DFT results

PBEsol gives AgZnPt$_2$La [F222, orthorhombic] a volume of 19.5 Å³ per atom.

HSE06+D3 gives HgPtCl6 [C2/m] a lattice constant a of 6.439 Å, a lattice constant b of 10.65 Å, a lattice constant c of 6.359 Å, a density of 4.929 g/cm³, a mean distance to the nearest neighbour of 2.349 Å and a β of the conventional cell of 109.9 °.

r2SCAN gives Mg2Cd3S5 [R-3m] (+1% biaxial strain in the (10-10) plane) a lattice constant a of 3.779 Å, a lattice constant c of 46.94 Å, a density of 4.647 g/cm³, a mean distance to the nearest neighbour of 2.659 Å, a shortest distance from Mg to its first shell of neighbours of 2.624 Å and a longest distance from Mg to its first shell of neighbours of 2.652 Å.

AM05 gives AuTi$_3$N [P6$_3$/mmc, hexagonal] a density of states within about 0.2 eV of the Fermi level of 0.862 states/eV per atom.

HSE06 predicts that PbCuPtMg [F$\bar{4}$3m, cubic] has a bulk modulus of 93 GPa.

PBEsol gives VWS₂Te₂ [P-6m2] a calculated band gap of 0.00 eV.

HSE06 predicts that Ca$_4$Na$_4$AsP$_3$ [P$\bar{4}$3m, cubic] has a calculated band gap of 2.42 eV.

r2SCAN predicts that AuSrSi$_3$ [I4mm, tetragonal] has a density of states within about 0.2 eV of the Fermi level of 0.229 states/eV per atom, a Drude plasma energy (mean over directions) of 5.066 eV, a Drude plasma energy (in the basal plane) of 5.966 eV, a resistivity times mean free path, ρλ (mean over directions) of 18.95 10⁻¹⁶ Ω m², a resistivity times mean free path, ρλ (in the basal plane) of 14.14 10⁻¹⁶ Ω m² and a resistivity times mean free path, ρλ (along c) of 59.27 10⁻¹⁶ Ω m².

PBEsol gives RbCsGeBr$_4$ [I4mm, tetragonal] (biaxially strained by +2% in the (110) plane, cell otherwise fixed) an energy relative to the unstrained cell of 3.387 meV/atom and a mean in-plane stress, positive in tension of 0.696 GPa.

HSE12s gives SnPt$_2$Ti$_2$Si [P$\bar{4}$m2, tetragonal] (fixed Ti$_2$Pt$_2$GeSi cell) a calculated smallest direct gap of 1.439 eV.

r2SCAN gives Zr2CP [P4/mmm] a density of states within about 0.4 eV of the Fermi level of 0.304 states/eV per atom, a shear modulus (Hill average) of 120.4 GPa, a Young's modulus (Hill average) of 293.4 GPa, a highest zone-centre vibration of the computed cell of 436.5 cm⁻¹, an energy of mixing from ZrC and ZrP in the Fm-3m structure of 255.9 meV/atom and a Poisson's ratio (Hill average) of 0.218.

r2SCAN gives β-Ga$_2$O$_3$ [C2/m, monoclinic] (+1.2% biaxial strain parallel to (100)) a longest distance from O to its first shell of neighbours of 2.098 Å and a strain normal to the (100) plane of -1.431 %.

r²SCAN+D3(BJ) gives Al$_2$In$_4$P$_3$Sb$_3$ [P3m1, trigonal] a volume of 28.0 Å³ per atom.

GFN1-xTB (tight binding) gives In5P4As [Imm2] (remark: without LO-TO splitting) a highest zone-center phonon of 346 cm⁻¹.

LDA predicts that CuRuAl$_2$ [Fm$\bar{3}$m, cubic] has a density of states within about 0.2 eV of the Fermi level of 0.385 states/eV per atom and a mean Fermi velocity of 7.080 10⁵ m/s.

LDA predicts that CuAu-ordered AlGaN$_2$ (at a pressure of 12 GPa) has a hole mass (harmonic mean over directions) of 0.575 m_e.